First-principles data

We ran HSE06 on PbPtSeTe in Pmn21, No. 31 and found that its calculated band gap is 0.00 eV. When PbSe2Te2Zn3 in Pm, No. 6 is calculated with HSE06, the calculated band gap is 1.76 eV. When BSe in R-3m, No. 166 (under 0.5 GPa pressure) is calculated with DD-RSH-CAM, the calculated band gap is 2.77 eV. We ran HSE06 on In2MoO8Sb in Cmmm, No. 65 (remark: not the ground state) and found that its calculated band gap is 2.15 eV. When In3MgSc2 in P2/m, No. 10 is calculated with HSE06, the calculated band gap is 0.00 eV. We ran HSE06 on Cu2ZnSnS4 in I-4 (-4.5% uniaxial strain along [001], other dimensions held) and found that its calculated band gap is 1.36 eV. When graphite (C) in P63/mmc, No. 194 (shear strain of +2.4% between the [11-20] and [0001] directions) is calculated with LDA (VWN), the calculated band gap is 0.00 eV. In experiments on unstrained C (graphite, P63/mmc), the band gap is 0.0 eV (0 K). We ran HSE06 on BiCuO4 in I-4, No. 82 and found that its calculated band gap is 1.70 eV. We ran r2SCAN+rVV10 on Au4CdNi in P4/mmm, No. 123 and found that its calculated band gap is 0.00 eV. We ran r2SCAN on C4CrNb3 in Pm-3m, No. 221 ((001) plane strained biaxially by -1%) and found that its calculated band gap is 0.00 eV. We ran HSE06 on MgRh3V2 in P4/mmm, No. 123 and found that its calculated band gap is 0.00 eV. We ran evGW0@r2SCAN on Hg2MgSe3 in Cmc21, No. 36 and found that its calculated band gap is 1.06 eV.